Simulation summary

When Cd2AsI (I-42d) is calculated with DFT (PBEsol), the net magnetic moment μ is 0.0 μB per atom. When Li3Pt4Ge (R-3m) is calculated with DFT (r2SCAN), the net magnetic moment μ is 0.0 μB per atom. When InTe (Fm-3m) is calculated with r²SCAN+rVV10, the net magnetic moment μ is 0.0 μB per atom. When W5B4C3 (R3m) is calculated with DFT (r2SCAN), the net magnetic moment μ is 0.0 μB per atom. We ran DFT (r2SCAN) on Bi2TeS2 (Pnma) and found that its net magnetic moment μ is 0.0 μB per atom. When LuCuO2 (R-3m) is calculated with r²SCAN+U, the net magnetic moment μ is 0.0 μB per atom. We ran DFT (r2SCAN) on Fe5CoB2 (I-4m2) and found that its net magnetic moment μ is 1.8 μB per atom. We ran DFT (r2SCAN) on BiCuS (P1) and found that its net magnetic moment μ is 0.0 μB per atom.